Compound  System  Method  Remark  Areal number density of film N to electrode O contacts [per nm²]  d_min(N_film–O_electrode) [Å]  Average N(film)–O(electrode) bond length [Å]  Areal number density of film Ga to electrode O contacts [per nm²]  d_min(Ga_film–O_electrode) [Å]  Average Ga(film)–O(electrode) bond length [Å]
a shorted capacitor of wurtzite GaN (0001) between IrO2-ended SrIrO3(001) electrodes  8 cation planes thick, cubic perovskite SrIrO3 strained to fit the film, single domain, at the interface that the polarization points away from  r2SCAN+rVV10  not checked against measurements; an electrode reconstructed; an interface reacted  1.3  1.32  1.32  3.8  1.87  1.90